Computed values

optB88-vdW//r2SCAN+rVV10 run on Si0.5Ge0.5(100)-(2×1), with one H on each dimer atom, reaction Si-H* + MoOCl4 → Si-Cl* + MoHOCl3, 1.22 nm² cell (remark: not checked against measurements; one random arrangement of the alloy) finished: ΔE_r for forming the adsorbed products from the non-interacting reactants = -0.56 eV, reaction energy including product desorption, relative to the separated reactants = -0.21 eV, by-product desorption energy = 0.35 eV
transition-state theory on rev-vdW-DF2//r2SCAN+rVV10 run on bare Mo(110), Mo(CO)6 adsorbed on a full inhibitor layer of diethyl sulfide (bound by Et2S → C2H5S* + C2H5*; 2.6 per nm²), less one molecule per cell,, 1.54 nm² cell, gas at 10 Pa (remark: not checked against measurements; the adsorbed molecule has taken so much charge that it has all but reacted; the inhibitors move aside, over an unknown barrier; the reference layer relaxed to a lower form; with estimated vibrations) finished: log10 of the equilibrium fractional coverage by the intact molecule at 250 °C, ignoring reactions = 0.0
transition-state theory on HSE06-D3(BJ)//r2SCAN+rVV10 run on amorphous Si3N4 with 4.3 NH2 and 4.3 NH per nm², reaction [C9H21NO3Si]H* + Hf(NMe2)4 → [C9H21NO3Si]Hf(NMe2)3* + HNMe2 (Hf(NMe2)4 = tetrakis(dimethylamido)hafnium) at a full inhibitor layer of (3-aminopropyl)triethoxysilane (bound by APTES → SiC9H22NO3* + H*; 1.7 per nm²), less one molecule per cell,, 1.16 nm² cell, gas at 10 Pa (remark: not checked against measurements; its edge-sharing tetrahedra may be unusually reactive; one patch of a glass that a learned potential made; the slab has a lower form; with estimated vibrations) finished: log10 of the net rate per site in s⁻¹ at 150 °C, ignoring competing reactions = -15.6, log10 of the net rate per site in s⁻¹ at 250 °C, ignoring competing reactions = -14.2, log10 of the net rate per site in s⁻¹ at 350 °C, ignoring competing reactions = -13.2
transition-state theory on r2SCAN+rVV10 run on bare TiN(100), Mo(CO)6 adsorbed on a full inhibitor layer of (dimethylamino)dimethyl(octyl)silane (bound by SiMe2(nOct)(NMe2) → SiC12H28N* + ½ H2; 1.1 per nm²), 1.78 nm² cell (remark: not checked against measurements; with estimated vibrations) finished: Arrhenius activation energy for molecular desorption (250 °C) = 1.20 eV, lg(A/s⁻¹) for desorption of the undissociated molecule, T = 250 °C = 18.9, lg(k_des/s⁻¹), molecular desorption, T = 150 °C = 4.6, lg(k_des/s⁻¹), molecular desorption, T = 250 °C = 7.3, lg(k_des/s⁻¹), molecular desorption, T = 350 °C = 9.2
RPBE//r2SCAN+rVV10 run on bare tungsten(110), reaction C11H26NSi* + H2O → C11H27NOSi + H* at a full inhibitor layer of (dimethylamino)dimethyl(octyl)silane (bound by SiMe2(nOct)(NMe2) → SiC11H26N* + CH3*; 1.3 per nm²), 1.48 nm² cell (remark: r2SCAN+rVV10 missed its lab check on layers' densities and losses; crowded by its periodic images; the reference surface relaxed to a lower form) finished: TS energy relative to separated reactants = 1.86 eV
transition-state theory on ωB97M-V//r2SCAN+rVV10 run on amorphous HfO2 with 6.7 OH per 100 Å² of surface, reaction Hf(NMe2)4 → HfC8H24N4(H)* (in which the surface's O-H bond parts, with what it took from the surface in brackets; Hf(NMe2)4 = tetrakis(dimethylamido)hafnium) at a full inhibitor layer of FC6H4NH2 (bound by FC6H4NH2 + OH* → C6H5NF* + H2O; 3.3 per nm²), less one molecule per cell,, 1.19 nm² cell, gas at 10 Pa (remark: not checked against measurements; from a constrained structure, not a true saddle; one patch of a glass that a learned potential made; with estimated vibrations) finished: log10 of the first-order rate constant for reaction of the adsorbed species, in s⁻¹, at 250 °C = 10.3
transition-state theory on rev-vdW-DF2//r2SCAN+rVV10 run on bare rhodium(111), reaction [C6H5N]H* + Hf(NMe2)4 → [C6H5N]Hf(NMe2)3* + HNMe2 (Hf(NMe2)4 = tetrakis(dimethylamido)hafnium) at a full inhibitor layer of aniline (bound by aniline → C6H6N* + ½ H2; 3.0 per nm²), 0.99 nm² cell, gas at 10 Pa (remark: not checked against measurements; its electronic state is in doubt; r2SCAN+rVV10's magnetism here may be an artefact; with estimated vibrations) finished: log10 of the net rate per site in s⁻¹ at 150 °C, ignoring competing reactions = -3.2, log10 of the net rate per site in s⁻¹ at 250 °C, ignoring competing reactions = -3.9, log10 of the net rate per site in s⁻¹ at 350 °C, ignoring competing reactions = -4.3
rev-vdW-DF2//r2SCAN+rVV10 run on native oxide of molybdenum, modeled as amorphous MoO3 with 4.1 OH per nm², reaction Mo(MeCp)(CO)2(NO) → Mo(MeCp)(CO)(NO)* + CO (Mo(MeCp)(CO)2(NO) = dicarbonyl(methylcyclopentadienyl)(nitrosyl)molybdenum), 1.46 nm² cell (remark: r2SCAN+rVV10 missed its lab check on barriers; from a constrained structure, not a true saddle; one patch of a glass that a learned potential made) finished: reaction barrier from the adsorbed state = 0.57 eV, TS energy relative to separated reactants = -0.37 eV
r2SCAN+rVV10 run on hydroxyl-covered hexagonal La2O3(0001) (OH coverage 10.0 nm⁻²), MoF6 adsorbed, 1.20 nm² cell (remark: includes a surface proton's move; the slab has a lower form; the surface has many forms, and lower ones may exist) finished: shortest molybdenum–oxygen distance, from the molecule to the surface = 1.76 Å, shortest fluorine–lanthanum distance, from the molecule to the surface = 2.55 Å, shortest fluorine–hydrogen distance, from the molecule to the surface = 1.76 Å, maximum relative elongation of the molecule's Mo–F bonds on adsorption = 12 %, net Bader charge on the adsorbed molecule = -0.82 e
r2SCAN+rVV10 run on clean NiSi(010) (Pnma setting, b the shortest axis), reaction Hf(NMe2)4 → Hf(NMe2)3* + NMe2* (with further changes of bonds; Hf(NMe2)4 = tetrakis(dimethylamido)hafnium), 1.13 nm² cell (remark: crowded by its periodic images; other bonds change too; the slab has a lower form) finished: d_TS(Hf–N) of the bond cleaved in the reaction = 3.55 Å, lower bound on ν_imag of the transition state = 109 cm-1, ZPE correction to the transition-state energy, relative to the separated reactants = 0.15 eV
transition-state theory on r2SCAN+rVV10 run on bare copper(110), reaction Ru(EtCp)2 → C14H17Ru* + H* (by C-H scission; Ru(EtCp)2 = bis(ethylcyclopentadienyl)ruthenium), 1.08 nm² cell, gas at 10 Pa (remark: this method missed its lab check on sticking probabilities; assumes that the H is carried off; crowded by its periodic images) finished: log10 of the net rate per site in s⁻¹ at 150 °C, ignoring competing reactions = 3.6, log10 of the net rate per site in s⁻¹ at 250 °C, ignoring competing reactions = 4.0, log10 of the net rate per site in s⁻¹ at 350 °C, ignoring competing reactions = 3.6, log10 of the net rate per site in s⁻¹ at 450 °C, ignoring competing reactions = 3.2
optB88-vdW//r2SCAN+rVV10 run on Si(100)-(2×1), with one Cl on each dimer atom, reaction Cl* + Hf(MeCp)2Me(OMe) → Me* + Hf(MeCp)2Cl(OMe) (Hf(MeCp)2Me(OMe) = methoxo(methyl)bis(methylcyclopentadienyl)hafnium), 1.18 nm² cell (remark: not checked against measurements) finished: ΔE_r for forming the adsorbed products from the non-interacting reactants = -1.96 eV, reaction energy including product desorption, relative to the separated reactants = -1.25 eV, by-product desorption energy = 0.71 eV
transition-state theory on HSE06-D3(BJ)//r2SCAN+rVV10 run on O-Ru(cymene)(chd·H)*-decorated amorphous SiO2 (4.1 OH per nm²), made by O-H* + Ru(cymene)(chd) → O-Ru(cymene)(chd·H)*, reaction Ru(cymene)(chd·H)* + H2 → RuH(cymene)(chd·H)* + H* (with that H on an atom that held the fragment), 1.45 nm² cell, gas at 10 Pa (remark: not checked against measurements; a lower path may exist; one patch of a glass that a learned potential made; the precursor's own reaction is doubtful; the slab has a lower form) finished: Arrhenius activation energy at 250 °C, relative to the adsorbed state = 1.03 eV, log10 of the first-order rate constant for reaction of the adsorbed species, in s⁻¹, at 250 °C = -0.1, log10(r_fwd / s⁻¹) per site at 250 °C, reverse reaction neglected = -6.3
transition-state theory on optB88-vdW//r2SCAN+rVV10 run on bare ruthenium(0001), tetrakis(tert-butoxo)hafnium adsorbed on a full inhibitor layer of (dimethylamino)trimethylsilane (bound by SiMe3(NMe2) → SiC5H14N* + ½ H2; 1.9 per nm²), 1.57 nm² cell, gas at 10 Pa (remark: not checked against measurements; with estimated vibrations) finished: log10 of the equilibrium fractional coverage by the intact molecule at 250 °C, ignoring reactions = -8.0
transition-state theory on optB88-vdW//r2SCAN+rVV10 run on hydroxylated monoclinic ZrO2(-111), with 4.5 bridging OH per nm², carrying the product of O-H* + Ru(EtCp)(dmpd) → O-Ru(EtCp)* + Hdmpd, reaction Ru(EtCp)* + H2 → RuH(EtCp)* + H* (with that H on an atom that held the fragment), 1.33 nm² cell, gas at 10 Pa (remark: not checked against measurements; a barrierless path may exist; includes a rearrangement of the surface; the adsorbed and transition states count from slightly different forms of the surface; the reference surface relaxed to a lower form; the surface rearranged as it relaxed; with estimated vibrations) finished: Arrhenius activation energy at 250 °C, relative to the adsorbed state = 0.40 eV, log10 of the first-order rate constant for reaction of the adsorbed species, in s⁻¹, at 250 °C = 8.2, log10(r_fwd / s⁻¹) per site at 250 °C, reverse reaction neglected = -1.3
transition-state theory on optB88-vdW//r2SCAN+rVV10 run on amorphous Al2O3 with 7.2 OH per 100 Å² of surface, reaction O-H* + SiMe2(C2H4CF3)(NMe2) → O-SiMe2(C2H4CF3)* + HNMe2 (SiMe2(C2H4CF3)(NMe2) = (dimethylamino)dimethyl(3,3,3-trifluoropropyl)silane), 1.11 nm² cell, gas at 10 Pa (remark: r2SCAN+rVV10 missed its lab check on sticking probabilities; a higher saddle may lie on the way; one patch of a glass that a learned potential made; the saddle covers only part of the step; the slab has a lower form) finished: decadic logarithm of the reverse reaction rate constant, k in s⁻¹, at 250 °C = -3.9
transition-state theory on rev-vdW-DF2//r2SCAN+rVV10 run on Ru(0001) surface covered by disordered RuO2 with 3.8 OH/nm² (Ru native-oxide model), reaction O-H* + Hf(NMe2)4 → O-Hf(NMe2)3* + HNMe2 (Hf(NMe2)4 = tetrakis(dimethylamido)hafnium) at a full inhibitor layer of pyridine (bound by pyridine → pyridine*; 1.9 per nm²), 1.57 nm² cell, gas at 10 Pa (remark: not checked against measurements; its electronic state is in doubt; one patch of a glass that a learned potential made; the reference layer relaxed to a lower form; with estimated vibrations) finished: Arrhenius activation energy at 250 °C, relative to the adsorbed state = 0.09 eV, log10 of the first-order rate constant for reaction of the adsorbed species, in s⁻¹, at 250 °C = 12.2, decadic logarithm of the reverse reaction rate constant, k in s⁻¹, at 250 °C = 5.8, log10 of the reactive sticking coefficient at 250 °C = -0.1
transition-state theory on rev-vdW-DF2//r2SCAN+rVV10 run on wurtzite CoO(0001) with 5.7 bridging OH per nm² (a model of native cobalt oxide), reaction O-H* + Hf(NMe2)4 → O-Hf(NMe2)3* + HNMe2 (Hf(NMe2)4 = tetrakis(dimethylamido)hafnium) at a full inhibitor layer of 3-hexyne (bound by hexyne + H* → C6H11*; 2.8 per nm²), 1.40 nm² cell, gas at 10 Pa (remark: not checked against measurements; from a constrained structure, not a true saddle; this method nearly closes the oxide's gap; with estimated vibrations) finished: log10 of the first-order rate constant for reaction of the adsorbed species, in s⁻¹, at 250 °C = -29.5
optB88-vdW//r2SCAN+rVV10 run on bare CoSi2(111), ending in a Si-Co-Si trilayer, MoO2Cl2 adsorbed on a full inhibitor layer of aniline (bound by aniline → C6H6N* + H*; 3.6 per nm²), 1.10 nm² cell (remark: not checked against measurements) finished: energy of molecular adsorption, with negative values meaning bound = -0.73 eV
r2SCAN+rVV10 run on hydrogen-terminated 4H-SiC(0001) surface with one H bonded to each topmost Si, reaction Si-H* + Hf(NEtMe)4 → Si-NEtMe* + HfH(NEtMe)3 (Hf(NEtMe)4 = tetrakis(ethylmethylamido)hafnium), 1.56 nm² cell (remark: not checked against measurements; on the hexagonally stacked one of this polytype's two terraces) finished: reaction energy including product desorption, relative to the separated reactants = 0.86 eV
transition-state theory on optB88-vdW//r2SCAN+rVV10 run on bare Ir(111), reaction Ru(EtCp)2 → Ru(EtCp)* + EtCp* (Ru(EtCp)2 = bis(ethylcyclopentadienyl)ruthenium), 1.02 nm² cell, gas at 10 Pa (remark: r2SCAN+rVV10 missed its lab check on sticking probabilities; a higher saddle may lie on the way; crowded by its periodic images; the adsorbed molecule has a nearly broken bond) finished: log10 of the net rate per site in s⁻¹ at 150 °C, ignoring competing reactions = 4.2, log10 of the net rate per site in s⁻¹ at 250 °C, ignoring competing reactions = 4.0, log10 of the net rate per site in s⁻¹ at 350 °C, ignoring competing reactions = 3.8, log10 of the net rate per site in s⁻¹ at 450 °C, ignoring competing reactions = 3.5
transition-state theory on r2SCAN+rVV10 run on hydroxylated wurtzite ZnO(0001), with 5.6 bridging OH per nm², HfCl4 adsorbed on a full inhibitor layer of (dimethylamino)trimethylsilane (bound by SiMe3(NMe2) + H* → SiC3H9* + C2H7N; 2.8 per nm²), less one molecule per cell,, 1.44 nm² cell, gas at 10 Pa (remark: not checked against measurements; the polar slab has an unscreened field; with estimated vibrations) finished: log10 of the equilibrium fractional coverage by the intact molecule at 250 °C, ignoring reactions = 0.0
r2SCAN+rVV10 run on GaN(0001), with OH on three in four of the top Ga atoms and H2O on the rest, inhibitor layer of aniline (bound by aniline + OH* → C6H6N* + H2O), 1.05 nm² cell, 1.0 molecules per nm² (remark: sensitive to the site; some protons have moved; the slab has a lower form; this layer may not form) finished: highest occupied state of the slab referenced to the vacuum level = -6.31 eV, lowest unoccupied state of the slab, referenced to vacuum = -3.35 eV
transition-state theory on rev-vdW-DF2//r2SCAN+rVV10 run on Cu2O(100) with 5.6 bridging OH per nm² (a model of copper's native oxide), carrying the product of O-H* + CoCp2 → O-Co(C5H5)* + CpH, reaction Co(C5H5)* + H2 → CoH* + CpH, 1.43 nm² cell, gas at 10 Pa (remark: not checked against measurements; a spin crossing wasn't calculated; the precursor's own reaction is doubtful) finished: decadic logarithm of the reverse reaction rate constant, k in s⁻¹, at 250 °C = 8.9, log10 of the reactive sticking coefficient at 250 °C = -13.8
rev-vdW-DF2//r2SCAN+rVV10 run on bare cubic TaN(100), distorted, reaction HfCp(NMe2)3 → Hf(C5H5)(NMe2)2* + NMe2* (HfCp(NMe2)3 = (cyclopentadienyl)tris(dimethylamido)hafnium), 1.54 nm² cell (remark: not checked against measurements; a structure isn't fully relaxed; its electronic state is in doubt; the ideal slab's distortion is peculiar to this cell) finished: ΔE_r for forming the adsorbed products from the non-interacting reactants = -3.33 eV
transition-state theory on optB88-vdW//r2SCAN+rVV10 run on bare TiC(100), reaction [C4H9S]* + Hf(NMe2)4 → NMe2* + [C4H9S]Hf(NMe2)3 (Hf(NMe2)4 = tetrakis(dimethylamido)hafnium) at a full inhibitor layer of butanethiol (bound by BuSH → C4H9S* + H*; 2.5 per nm²), less one molecule per cell,, 1.21 nm² cell, gas at 10 Pa (remark: not checked against measurements; from a constrained structure, not a true saddle; with estimated vibrations) finished: decadic logarithm of the reverse reaction rate constant, k in s⁻¹, at 250 °C = 10.2, log10 of the reactive sticking coefficient at 250 °C = -9.7
r2SCAN+rVV10 run on amorphous TiO2 with 4.1 OH per nm², TiCl4 adsorbed on a full inhibitor layer of acetylacetone (enol) (bound by Hacac + OH* → C5H7O2* + H2O; 2.0 per nm²), 1.46 nm² cell (remark: one patch of a glass that a learned potential made) finished: shortest chlorine–hydrogen distance, from the molecule to the surface = 2.03 Å, shortest distance from the molecule's Ti to an inhibitor's O = 2.28 Å, shortest titanium–oxygen distance, from the molecule to the surface = 2.04 Å, Δz of the precursor's Ti from the undisturbed layer's top heavy atom, positive above it = -2.0 Å, net Bader charge on the adsorbed molecule = -0.16 e
transition-state theory on HSE06-D3(BJ)//r2SCAN+rVV10 run on amorphous InGaZnO4 with 6.9 OH per 100 Å² of surface, methoxo(methyl)bis(methylcyclopentadienyl)hafnium adsorbed, 1.16 nm² cell (remark: not checked against measurements; one patch of a glass that a learned potential made; the slab has a lower form) finished: Arrhenius activation energy for molecular desorption (250 °C) = 1.51 eV, lg(k_des/s⁻¹), molecular desorption, T = 150 °C = 4.2, lg(k_des/s⁻¹), molecular desorption, T = 250 °C = 7.6, lg(k_des/s⁻¹), molecular desorption, T = 350 °C = 9.9, lg(k_des/s⁻¹), molecular desorption, T = 450 °C = 11.6